First-principles data

Within rVV10, Sn_Bi in GeBiTe3 in #162 (1 out of 6) is found to have a ΔE_sub of 0.01 eV.
Within r2SCAN+SOC, Zr_Al (6-fold site) in Cu2Al3 in #164 (1 out of 27) (remark: doubtful: it includes the strain energy of another functional's geometry) is found to have a ΔE_sub of 1.12 eV.
Within r2SCAN, Se substituting for O in 2H-CuAlO2 in P63/mmc (1 in 16) (remark: doubtful) is found to have a ΔE_sub of 6.08 eV.
Within optB86b-vdW, In_Ni in NiTl2OsO6 in #225 (1 out of 4) (remark: not the ground state; doubtful: it includes the strain energy of another functional's geometry) is found to have a ΔE_sub of -2.22 eV.
Within r2SCAN+D3(BJ), Si_B (site 2 of 2) in AlB2P3 in #186 (1 out of 16) is found to have a ΔE_sub of 1.25 eV.
Y_Pt in half-Heusler TiPtGe in #216 (1 out of 8) was studied in HSE06 (remark: doubtful: it includes the strain energy of another functional's geometry), where its ΔE_sub equals 7.33 eV.
Ga_Ge (site 2 of 3) in Y2Pt3NiGe4 in #21 (1 out of 12) was studied in r2SCAN, where its ΔE_sub equals -0.57 eV.
Within r2SCAN, Sn substituting for Sb in Hf5GaSb3 in P63/mcm (1 in 12) is found to have a ΔE_sub of 0.08 eV.
Ni_Sn in IrSn in #164 (1 out of 18) was studied in HSE06 (remark: doubtful), where its ΔE_sub equals 3.14 eV.
Within r2SCAN, W_V (site 3 of 3) in V10Si6C in #162 (1 out of 20) is found to have a ΔE_sub of 0.61 eV.
Within r2SCAN+rVV10, As_Ge in GeSb4Se4 in #164 (1 out of 4) (remark: doubtful) is found to have a ΔE_sub of 1.14 eV.
As substituting for Se in Pt5S8Se2 in P-3m1 (1 in 6) was studied in PET-OMat-S+D3(BJ) (machine-learned potential), where its ΔE_sub equals 0.39 eV.
S substituting for Br in ThPo2Br2 in C2/m (1 in 12) was studied in PBEsol, where its ΔE_sub equals 0.73 eV.
Au_Zn (9-fold site) in Y2PtZn5 in #11 (1 out of 20) was studied in r2SCAN, where its ΔE_sub equals -0.39 eV.
Within r2SCAN+SOC, Mg_Zn in ZrAgZn2 in #225 (1 out of 16) is found to have a ΔE_sub of 0.46 eV.
P substituting for Te in Hf6FeTe2 in P31m (1 in 6) was studied in HSE06 (remark: doubtful: it includes the strain energy of another functional's geometry), where its ΔE_sub equals -1.35 eV.
O substituting for N (next to 6 Hf) in Hf2ZrTiN4 in P3m1 (1 in 16) was studied in LDA (remark: doubtful: it includes the strain energy of another functional's geometry), where its ΔE_sub equals -1.69 eV.
Ti_Zr in orthorhombic perovskite PZO in #55 (1 out of 8) was studied in r2SCAN+rVV10 (remark: doubtful: it includes the strain energy of another functional's geometry), where its ΔE_sub equals 1.11 eV.
Mo_Ga in gallium(II) sulfide in #166 (1 out of 14) was studied in rVV10, where its ΔE_sub equals 2.85 eV.
Within rev-vdW-DF2, Se_Sb (site 2 of 2) in GaAlPSb in #6 (1 out of 8) (remark: doubtful: it includes the strain energy of another functional's geometry) is found to have a ΔE_sub of -0.23 eV.
Sb substituting for As in La5In2As in I4/mcm (1 in 4) was studied in LDA (remark: doubtful: it includes the strain energy of another functional's geometry), where its ΔE_sub equals -0.04 eV.
Te_Sn in cubic antiperovskite Ba3SnO (1 out of 7) was studied in r2SCAN, where its ΔE_sub equals -1.11 eV.
Within HSE06, Pb_Al (site 3 of 3) in TiAl2 in #65 (1 out of 24) (remark: doubtful: it includes the strain energy of another functional's geometry) is found to have a ΔE_sub of 1.60 eV.
Au_Ag in Sc3AgIn2 in #164 (1 out of 6) was studied in MS-PBEl (remark: doubtful: it includes the strain energy of another functional's geometry), where its ΔE_sub equals -0.95 eV.
Within r2SCAN, Pb_Lu (7-fold site) in Lu3TaO7 in #20 (1 out of 12) is found to have a ΔE_sub of 7.74 eV.
Within PBEsol, Cl_Se (next to 2 Cd and 4 Mg) in Mg2Cd4S3Se3 in #10 (1 out of 6) is found to have a ΔE_sub of -0.47 eV.
Within MS-PBEl, S_Se (5-fold site) in KZrSe2F in #11 (1 out of 16) (remark: doubtful: it includes the strain energy of another functional's geometry) is found to have a ΔE_sub of -0.28 eV.
Pd_Nb in NbAu2 in #191 (1 out of 9) was studied in PBEsol (remark: doubtful), where its ΔE_sub equals 1.07 eV.
Mg_Na in NaSeAsS in #9 (1 out of 8) was studied in SCAN (remark: doubtful: it includes the strain energy of another functional's geometry), where its ΔE_sub equals -0.09 eV.
Within PBEsol, Ag_In in CoPdAu2In in #156 (1 out of 6) (remark: doubtful) is found to have a ΔE_sub of 1.13 eV.
Within HSE06, Sb substituting for P in IrPTe in P21/c (1 in 8) (remark: doubtful: it includes the strain energy of another functional's geometry) is found to have a ΔE_sub of 0.96 eV.
Fe_In (next to 2 In and 10 Sr) in Sr7In3O2 in #10 (1 out of 6) was studied in MS-B86bl (remark: doubtful: it includes the strain energy of another functional's geometry), where its ΔE_sub equals 2.68 eV.